Within OFR2, tetragonal ScZrRh2 (P4/mmm) is found to have a formation energy of -0.9 eV per atom.

TiCu7 (Fm-3m) (on the lattice of TiIr7) was studied in optB86b-vdW (remark: doubtful), where its largest spin moment on one atom equals 0.585 μB.

Within PBEsol+SOC, rhombohedral Ba2Au (R-3m) is found to have a density of states within about 0.2 eV of the Fermi level of 0.927 states/eV per atom and a mean Fermi velocity of 3.635 10⁵ m/s.

hexagonal SrCuP (P-6m2) was studied in r2SCAN meta-GGA, where its formation energy equals -0.9 eV per atom.

hexagonal ScAgSi (P-6m2) was studied in HSE06 hybrid DFT, where its formation energy equals -0.5 eV per atom.

Within PET-OMAD-S (machine-learned potential), orthorhombic WV3C4 (Amm2) (with the lattice vectors of WSi3C4) (remark: without LO-TO splitting) is found to have a highest zone-center phonon of 736 cm⁻¹.

Within r2SCAN meta-GGA, antiperovskite Sr3NSb (biaxially strained by -3% in the (001) plane) is found to have an energy relative to the unstrained cell of 21.44 meV/atom and a mean in-plane stress, positive in tension of -4.298 GPa.

Within DFT (PBEsol), tetragonal ScZrSi2As2 (P4mm) is found to have an elastic constant C33 of 167.8 GPa, an elastic constant C44 of 41.56 GPa, a Poisson's ratio (Hill average) of 0.286, a longitudinal speed of sound in a polycrystal of 5.897 km/s, a transverse speed of sound in a polycrystal of 3.228 km/s and an elastic Debye temperature of 411.2 K.